Calculated properties

| crystal | space group | system | functional | remark | result |
|---|---|---|---|---|---|
| ditantalum nitride | P-31m | interstitial Fe atom | PBEsol on r2SCAN geometries | not checked against measurements | solution energy (against bulk Fe) 4.18 eV |
| borosilicate glass with a 4:15 molar ratio of boron to silicon (model composition Si30B8O72) | - | one NH3 molecule, lowest-energy site in one cell, centered 2.13 Å from the nearest atom of the pristine glass, shortest contact N–B 1.66 Å | rev-vdW-DF2 on r2SCAN+rVV10 geometries | not checked against measurements; the glass is a bond-switching model | solution energy (from the free gas, negative if bound) -0.99 eV |
| titanium carbide | Fm-3m | Ti-site Ir | optB86b-vdW on r2SCAN geometries | not checked against measurements | solution energy (against bulk Ir and bulk Ti) 3.68 eV |
| tungsten mononitride | Pm-3m | W-site Sc, rich limits from the elemental reference phases or the onset of spontaneous vacancy formation, neglecting secondary compound phases | RPBE on r2SCAN geometries | not checked against measurements | solution energy (W-rich, Sc from bulk Sc) -0.65 eV; solution energy (N-rich, Sc from bulk Sc) -1.12 eV |